First-principles data

Cu4KSb2 (0001) (R-3m, rhombohedral); r2SCAN+rVV10; surface energy 0.51 J/m2
RhSnTe (100) (P2_1/c, monoclinic); r2SCAN+rVV10; surface energy 0.91 J/m2
BaGaZn (0001) (P-6m2, hexagonal); DFT-r2SCAN; surface energy 0.78 J/m2
BaLaMgRuO6 (I-4), (110) surface; DFT-r2SCAN (remark: may be polar); surface energy 1.30 J/m2
Bi3Sc4Se (010) (Cmmm, orthorhombic); DFT-r2SCAN; surface energy 0.49 J/m2
BHfRh3 (210) (Pm-3m, cubic); DFT-r2SCAN; surface energy 2.39 J/m2
chalcopyrite AgGaSe2 (211); r2SCAN+rVV10; surface energy 0.59 J/m2
Ba3Sn2 (P43212), (103) surface; r2SCAN+rVV10; surface energy 0.65 J/m2
RaGe4O9 (P321), (02-21) surface; DFT-r2SCAN; surface energy 1.13 J/m2
LuCu2O4 (I41/a), (211) surface; DFT-r2SCAN (remark: may be polar); surface energy 1.40 J/m2
AgCuGeTe4Zn (112) (I-4, tetragonal); DFT-r2SCAN; surface energy 0.36 J/m2
ordered Ga0.75Al0.25P (110) (P-43m, cubic); DFT-r2SCAN; surface energy 0.95 J/m2
Mn3Sn2 (Pnma), (101) surface; DFT-r2SCAN; surface energy 1.00 J/m2
Ag4CdGd (331) (F-43m, cubic); DFT-r2SCAN; surface energy 1.11 J/m2
B2C2Tb (102) (P4/mbm, tetragonal); DFT-r2SCAN; surface energy 1.93 J/m2
ZrSe2S (P21/m), (102) surface; r2SCAN+rVV10; surface energy 0.34 J/m2